First-principles data

* MgCd2Te3 (Cc): derived from AMSET without the carriers' screening of phonons (r2SCAN's bands fitted to HSE06's, with spin-orbit coupling), and from the phonons' Boltzmann equation (r2SCAN+rVV10) figure of merit zT at 900 K and optimal hole doping, with κ<sub>l</sub> scaled from its 300 K value 0.847
* SrTiGeO<sub>5</sub> (P2<sub>1</sub>/c, #14): derived from AMSET without the carriers' screening of phonons (r2SCAN's bands fitted to HSE06's, with spin-orbit coupling), and from the phonons' Boltzmann equation (r2SCAN) figure of merit zT at 900 K and optimal hole doping, with κ<sub>l</sub> scaled from its 300 K value 0.0924
* Ba2ZnSb2 (Ibam): derived from AMSET without the carriers' screening of phonons (r2SCAN's bands fitted to HSE06's, with spin-orbit coupling), and from the phonons' Boltzmann equation (r2SCAN+rVV10) figure of merit zT at 900 K and optimal hole doping, with κ<sub>l</sub> scaled from its 300 K value 1.04
* wurtz-stannite Cu<sub>2</sub>MgSiS<sub>4</sub>: derived from AMSET without the carriers' screening of phonons (r2SCAN's bands fitted to HSE06's, with spin-orbit coupling), and from the phonons' Boltzmann equation (r2SCAN+rVV10) figure of merit zT at 900 K and optimal hole doping, with κ<sub>l</sub> scaled from its 300 K value 0.422